Calculated properties

Task: estimate the LDA result for a zinc-on-lithium substitution (Zn_Li) in CsLiHgTe2 (I-4m2, tetragonal) (substituted fraction x = 1/5) (remark: doubtful: it includes the strain energy of another functional's geometry).
Answer: substitutional energy 2.12 eV

Task: estimate the PET-OMat-S+D3(BJ) (machine-learned potential) result for a tantalum-on-silver substitution (Ta_Ag) in chalcopyrite AgInSe2 (I-42d, tetragonal) (substituted fraction x = 1/8).
Answer: substitutional energy 2.07 eV

Task: estimate the r²SCAN result for a gallium-on-cobalt substitution (Ga_Co) in FeCoHfSi2 (I-4m2, tetragonal) (substituted fraction x = 1/5).
Answer: substitutional energy 1.99 eV

Q: What does r²SCAN give for a cadmium-on-indium substitution (Cd_In) in Ti4InN (P21/m, monoclinic) (substituted fraction x = 1/4)?
A: The substitutional energy is 0.61 eV.

Q: What does PBEsol give for a chlorine-on-sulfur substitution (Cl_S) (next to 2 Hg and 2 Zn) in HgZn5S3Se3 (Pm, monoclinic) (substituted fraction x = 1/6)?
A: The substitutional energy is 0.75 eV.

Q: What does HSE06 give for a tellurium-on-bismuth substitution (Te_Bi) (site 1 of 2) in NaScBi2O6 (R3, rhombohedral) (substituted fraction x = 1/8) (remark: doubtful: it includes the strain energy of another functional's geometry)?
A: The substitutional energy is -0.53 eV.

Q: What does PET-OMat-S (machine-learned potential) give for Ni substituting for Cu in Rh2CuSi (Fm-3m) (1 in 8)?
A: The substitutional energy is 0.27 eV.

Task: estimate the r2SCAN+rVV10 result for Pb substituting for In in InGa2 (Fd-3m) (1 in 8).
Answer: substitutional energy 0.04 eV

Q: What does LDA give for a magnesium-on-iridium substitution (Mg_Ir) in D019 WIr3 (substituted fraction x = 1/18) (remark: doubtful: it includes the strain energy of another functional's geometry)?
A: The substitutional energy is 0.90 eV.

Q: What does PBEsol give for an aluminum-on-indium substitution (Al_In) in Sr8MgIn2 (Immm, orthorhombic) (substituted fraction x = 1/6)?
A: The substitutional energy is 0.81 eV.

Q: What does r²SCAN give for a potassium-on-sodium substitution (K_Na) (site 3 of 3) in Na5NpO6 (C2/m, monoclinic) (substituted fraction x = 1/15)?
A: The substitutional energy is 0.76 eV.

Q: What does HSE06 give for a cadmium-on-silver substitution (Cd_Ag) in NbPd9Ag2 (P4/mmm, tetragonal) (substituted fraction x = 1/4)?
A: The substitutional energy is -1.20 eV.

Q: What does r²SCAN give for Sn substituting for Bi in NiBiF5 (C2/c) (1 in 4) (remark: not the ground state)?
A: The substitutional energy is 0.71 eV.

Q: What does r2SCAN+SOC give for a tungsten-on-tantalum substitution (W_Ta) in Zr3TaSi2 (Fmm2, orthorhombic) (substituted fraction x = 1/6)?
A: The substitutional energy is 0.85 eV.

Q: What does r²SCAN give for Sc substituting for Zr in YZrZn (Cmcm) (1 in 12)?
A: The substitutional energy is -0.18 eV.

Q: What does PET-OMat-S (machine-learned potential) give for a zinc-on-aluminum substitution (Zn_Al) (site 1 of 5) in WMoAl10 (P312, trigonal) (substituted fraction x = 1/30)?
A: The substitutional energy is 0.59 eV.

Task: estimate the PET-OMat-S (machine-learned potential) result for a thallium-on-aluminum substitution (Tl_Al) in Ni4AlGe (Pmc21, orthorhombic) (substituted fraction x = 1/4).
Answer: substitutional energy 2.82 eV

Task: estimate the r²SCAN result for a tungsten-on-tantalum substitution (W_Ta) in TaNbCo3Cu (R3m, rhombohedral) (substituted fraction x = 1/4).
Answer: substitutional energy 0.78 eV

Task: estimate the MACE-MPA-0+D3(BJ) (machine-learned potential) result for a beryllium-on-gallium substitution (Be_Ga) in β-GaSe (P63/mmc, hexagonal) (substituted fraction x = 1/16).
Answer: substitutional energy 0.55 eV

Q: What does PBEsol give for a silver-on-iridium substitution (Ag_Ir) in Ba6IrPt2 (R-3, rhombohedral) (substituted fraction x = 1/4)?
A: The substitutional energy is -0.36 eV.

Task: estimate the r2SCAN+SOC result for a silver-on-zinc substitution (Ag_Zn) in Pt2ZnGa2 (P-3m1, trigonal) (substituted fraction x = 1/6).
Answer: substitutional energy 1.15 eV

Task: estimate the r²SCAN result for a cadmium-on-ruthenium substitution (Cd_Ru) in RuSn2 (I4/mcm, tetragonal) (substituted fraction x = 1/8).
Answer: substitutional energy 0.44 eV

Q: What does r²SCAN give for a gold-on-silicon substitution (Au_Si) in L21 MnCo2Si (substituted fraction x = 1/8)?
A: The substitutional energy is 3.40 eV.

Task: estimate the MACE-MPA-0 (machine-learned potential) result for a bromine-on-nitrogen substitution (Br_N) in hexagonal Co3N (substituted fraction x = 1/6).
Answer: substitutional energy 4.24 eV